Calculated properties

BaAg2ZnSi (space group Imm2) by DFT-PBEsol → D(E) averaged from about 0.2 eV below to about 0.2 eV above EF 0.347 states/eV per atom
orthorhombic scandium tantalum niobium oxide Sc2TaNbO8 (space group Pnc2), at p = 4 GPa by DFT (r2SCAN) → electron effective mass m* 1.69 m_0
ScMn2P2 (space group I4/mmm) by DFT (r2SCAN) (remark: doubtful: it relaxed to a cell whose proportions differ from the given one's by over 8%) → magnetization M 0.91 Bohr magnetons per atom
YLuC3N6 (space group R3), on the lattice of LuScC3N6 by DFT-PBEsol → strong optical absorption onset E_onset at 10 μm⁻¹ 3.746 eV, reflectance R at λ = 589 nm 15.10 %, index of refraction at 589 nm 2.271, k at 589 nm 0.000, index of refraction at 193 nm 1.741, k at 193 nm 1.123